Q: What does HSE give for an O vacancy with 2 N in place of 2 O beside it near the interface of amorphous HfO2 on amorphous SiO2 (0.3 Å into the amorphous HfO2 from interface 1) (remark: one site in one model)?
A: The net spin moment (charge state +1) is 1 μB and the largest Hirshfeld spin of one atom, on N (charge state +1) is 0.71 μB.